First-principles data

formula	system	method	remark	number of slab bonds broken and not re-formed between the remaining atoms after relaxation	new-bond count of the slab between retained atoms, after relaxing
Si(100)-(2×1), with one Br on each dimer atom	one impact of a neutral 25 eV Xe atom, incident along the normal, aimed at a point 0.1 Å from the highest Si atom, on a line that passes 0.77 Å from Br 2.1 Å above the top and 0.10 Å from Si at the top, slab at 0 K	r2SCAN molecular dynamics	not checked against measurements; one trajectory, not a mean	2	4
fluorinated m-HfO2(-111) (18.3 F/nm²)	one impact of a neutral 75 eV Ar atom, incident along the normal, aimed at a point 0.1 Å from the highest Hf atom, on a line that passes 0.54 Å from F 1.8 Å above the top and 0.10 Å from Hf at the top, slab at 0 K	r2SCAN molecular dynamics	not checked against measurements; one trajectory, not a mean	7	7